Formula & Symmetry & System & Functional & Electron effective mass [m_e] \\
\hline
Nb3TeCl7 & P-3m1, No. 164 & two-dimensional crystal, 1 monolayer & r²SCAN+rVV10 & 2.25 \\